* Ni5GeAs2, (001) film, about 11 Å thick (on the ordered crystal's own axes), with Sb for the outermost As: OFR2 density of states within about 0.2 eV of the Fermi level 0.616 states/eV per atom